Calculated properties

GaIn2P3 (space group No. 8), neutral indium vacancy (site 3 of 4), 36-atom supercell, referenced to the pure elements by DFT-LDA (remark: doubtful: it includes the strain energy of another functional's geometry) => defect formation enthalpy ΔHf 4.1 eV
Zn4S3Te (space group Amm2), neutral S vacancy (site 1 of 2), 32-atom cell, from the pure elements by DFT (r2SCAN) => defect formation enthalpy ΔHf 3.4 eV